Relaxed structures from a DFT study of a free-standing 0.68 nm thick (11-20) film of Ru (P63/mmc); 5 atomic layers, with 5 H atoms/nm² adsorbed in an ordered layer on the top face

They can include metastable forms, forms that only their symmetry keeps from distorting, and reference structures, such as a clean host or a free molecule. Many lattices were held, and may come from another functional.

A film (1 H and 10 Ru atoms), relaxed in PBEsol:
11
Lattice="4.2646 0 0 0 4.6915 0 0 0 20.4" pbc="T T F"
Ru 3.274 0.63 7.664
Ru 1.177 3.899 7.663
Ru 1.155 1.553 8.882
Ru 3.298 2.979 8.883
Ru 3.292 0.678 10.224
Ru 1.16 3.852 10.224
Ru 1.15 1.549 11.561
Ru 3.299 2.982 11.571
Ru 3.253 0.668 12.805
Ru 1.196 3.856 12.803
H 0.188 0.056 13.972

A film (1 H and 10 Ru atoms), relaxed in PBEsol:
11
Lattice="4.2646 0 0 0 4.6915 0 0 0 20.4" pbc="T T F"
Ru 3.312 0.659 7.689
Ru 1.196 3.923 7.693
Ru 1.179 1.575 8.905
Ru 3.32 3.005 8.915
Ru 3.317 0.697 10.251
Ru 1.185 3.878 10.256
Ru 1.188 1.57 11.592
Ru 3.329 2.996 11.585
Ru 3.302 0.695 12.821
Ru 1.214 3.915 12.824
H 3.81 3.698 13.471

A film (1 H and 10 Ru atoms), relaxed in PBEsol:
11
Lattice="4.2646 0 0 0 4.6915 0 0 0 20.4" pbc="T T F"
Ru 3.248 0.69 7.615
Ru 1.089 3.934 7.615
Ru 1.109 1.591 8.833
Ru 3.229 3.035 8.833
Ru 3.237 0.728 10.181
Ru 1.101 3.898 10.182
Ru 1.118 1.585 11.51
Ru 3.222 3.041 11.51
Ru 3.221 0.7 12.754
Ru 1.118 3.925 12.753
H 0.041 2.312 13.035

A film (1 H and 10 Ru atoms), relaxed in PBEsol:
11
Lattice="4.2646 0 0 0 4.6915 0 0 0 20.4" pbc="T T F"
Ru 3.232 0.763 7.604
Ru 1.13 4.036 7.604
Ru 1.109 1.687 8.823
Ru 3.253 3.112 8.823
Ru 3.247 0.812 10.164
Ru 1.115 3.987 10.164
Ru 1.106 1.684 11.506
Ru 3.256 3.115 11.506
Ru 3.208 0.805 12.743
Ru 1.153 3.995 12.743
H 0.049 0.054 13.924

A film (1 H and 10 Ru atoms), relaxed in PBEsol:
11
Lattice="4.2646 0 0 0 4.6915 0 0 0 20.4" pbc="T T F"
Ru 3.243 0.772 7.601
Ru 1.128 4.037 7.596
Ru 1.119 1.692 8.823
Ru 3.259 3.122 8.813
Ru 3.252 0.819 10.165
Ru 1.12 3.999 10.159
Ru 1.107 1.703 11.493
Ru 3.248 3.128 11.5
Ru 3.221 0.782 12.732
Ru 1.134 4.004 12.729
H 0.611 0.989 13.399

A film (1 H and 10 Ru atoms), relaxed in r2SCAN:
11
Lattice="4.2646 0 0 0 4.6915 0 0 0 20.4" pbc="T T F"
Ru 3.286 0.894 7.501
Ru 1.181 4.085 7.501
Ru 1.162 1.759 8.751
Ru 3.305 3.22 8.751
Ru 3.299 0.912 10.099
Ru 1.168 4.067 10.099
Ru 1.172 1.759 11.452
Ru 3.295 3.221 11.452
Ru 3.305 0.932 12.731
Ru 1.162 4.047 12.73
H 0.108 0.152 13.945
